First-principles data

According to PET-OMAD-S (machine-learned potential), the point defect V_{Cu}^{×} (site 2 of 5) in Cu10ZrSr (Pmmm, no. 47) (24-atom cell, from the pure elements) has an E_form of 1.02 eV. According to PBEsol, the point defect F_{i}^{×} in GaBaNaF6 (P312, no. 149) (27-atom cell) has a M_tot per cell of 1 μ_B and a largest local magnetic moment (spin contribution) of 0.559 μ_B. According to r²SCAN, the point defect Pb_{In} (site 1 of 2) in In3Sr9O2 (P-3, no. 147) (1 in 9) has a density of electronic states g(E) within roughly 0.4 eV on either side of the Fermi level of 0.732 states/eV per atom. According to PET-OMat-S (machine-learned potential), the point defect Co_{Pt} (8-fold site) in Zn7AuPt2 (P3m1, no. 156) (1 in 6) has a substitution energy of 1.99 eV. At the TM level, PdSrP (P6_3/mmc, no. 194) shows a density of electronic states g(E) within roughly 0.2 eV on either side of the Fermi level of 0.553 states/eV per atom. According to r²SCAN, the point defect Li_{Mg} (next to 2 Ca and 10 Mg) in HfMg14Ca (P-6m2, no. 187) (1 in 28) has a cell parameter a of 6.505 Å, a cell length c of 10.29 Å, a mean dopant-site bond length (CN = 12) of 3.229 Å and a relative change in volume per atom of -0.281 %. At the r2SCAN+SOC level, the (001) surface of In3Pt2Y2 (C2/m, no. 12) (6.8 Å film) (remark: doubtful: it includes the strain energy of another functional's geometry) shows a surface energy per unit area of 1.05 J m⁻². At the PBEsol level, Al2Y6C (Fm-3m, no. 225) shows an incompressibility of 63 GPa. According to optB86b-vdW, Zr5Te6 (P-3m1, no. 164) (remark: doubtful: it includes the strain energy of another functional's geometry) has a ΔH_f of -0.93 eV/atom. At the r2SCAN+D3(BJ) level, Sb substituting for Sn (site 1 of 3) in HfSn3O8 (Cm) (1 in 9) shows a substitution energy of 2.12 eV. At the r2SCAN+rVV10 level, AlCuTi (P-6m2, no. 187) shows a volume of 14.5 Å^3/atom. At the PBEsol level, RbNa4I5 (C2/m) shows a lowest ω_opt(Γ) (< 0 if imaginary) of 33.13 cm^-1. At the r²SCAN level, Al2Ga4P5As (P1) shows a volume of 20.7 Å^3/atom. According to PBEsol, the (001) surface of YLF (YLiF4) (13.3 Å film) has an ionisation energy of 8.80 eV. At the HSE12 level, Ni2PdIrSi2 (P4mm, no. 99) shows a density of electronic states g(E) within roughly 0.4 eV on either side of the Fermi level of 0.213 states/eV per atom. According to HSEsol, BiZnTiLa2AsO2 (I2_12_12_1, no. 24) has a computed band-gap energy of 0.00 eV. According to HISS, the (010) surface of Au6Zr2Sc (C2/m, no. 12) (23.0 Å film) has a density of electronic states g(E) within roughly 0.2 eV on either side of the Fermi level of 0.330 states/eV per atom. According to PBEsol, Ba2HgAsBi (Cmc2_1, no. 36) has a volume of 34.5 Å^3/atom. At the HSE06 level, Fe4Si3Ge (Im-3m, no. 229) (remark: doubtful: it includes the strain energy of another functional's geometry) shows a ΔH_f of 0.20 eV/atom. At the r2SCAN+D4 level, Sb4P2TeS3 (Cm, no. 8) (remark: doubtful: it includes the strain energy of another functional's geometry) shows a ΔH_f of -0.17 eV/atom. According to r²SCAN, the point defect V_{Ca}^{×} (site 2 of 2) in PtCaAs (P-6m2, no. 187) (36-atom cell) has an avg. 1NN radial relaxation around the defect (+ outward, − inward) of -0.001 Å and a largest host-atom relaxation distance of 0.060 Å. At the PBEsol level, the point defect V_{C}^{×} in W4Ta2CN5 (P3m1, no. 156) (48-atom cell, from the pure elements) shows an E_form of 1.67 eV. According to LAK, GaAl2B2N5 (Imm2) (remark: doubtful: it includes the strain energy of another functional's geometry) has a ΔH_f of -1.02 eV/atom. At the PBEsol level, ZnBaCl4 (Pbcn, no. 60) shows a computed band-gap energy of 4.67 eV.